First-principles data

Compound & System & Functional & Remark & Outward kinetic energy left to the TiCl3 once it has escaped (estimated after a recoil of 4.29 eV) [eV] \\
\hline
initially clean TiN(100) with 16.8 Cl atoms added per nm² & recoil ejection of TiCl3 from the surface, TiCl$_{3}$ launched as a whole along the outward normal, its Ti having 3 bonds to surface Cl and lying 1.69 Å below the outermost atom, 0.71 nm² surface cell, T = 0 K & r2SCAN molecular dynamics & not checked against measurements & 1.69 \\